First-principles data

formula, symmetry, case, method, remark, result, expt.
rutile GeO2, P42/mnm, "(001) surface, 7.2 Å film", MACE-MPA-0 (machine-learned potential), -, surface formation energy 1.96 J m⁻², -
PdAu3 (100) surface, C2/m, 9.4 Å film, PBE, -, average nearest-neighbour interatomic distance 2.859 Å; separation of the film's two opposite outermost atomic planes 7.130 Å; shortest nearest-neighbor distance 2.829 Å, -
ScBS3 (100) surface, I-4m2, 3.4 Å film, MACE-MPA-0 (machine-learned potential), -, surface formation energy 0.39 J m⁻², -
WTaCuAl5, P4/mmm, "Ag replacing Cu, 1 in 4", PBE, -, a-axis length 3.819 Å; unit-cell edge length c 8.478 Å; ⟨d⟩ from the doped site to its 12 NNs 2.820 Å; volume change per atom 1.289 %, -
MgYAg (10-10) surface, P-62m, 19.6 Å film, PBEsol, -, theoretical band gap 0.00 eV, -
CoPt (001) surface, P2/m, 19.4 Å film, r2SCAN, doubtful: it includes the strain energy of another functional's geometry, surface formation energy 1.79 J m⁻², -
rhombohedral In2O3 (0001) surface, -, 4.8 Å film, PBEsol, -, ionization energy 5.65 eV, In2O3 (Ia-3): ionisation energy 8.15 eV
BiAlS3, P3m1, "sheet, 2 layers", PBE+D4, -, theoretical Eg^dir 0.778 eV, -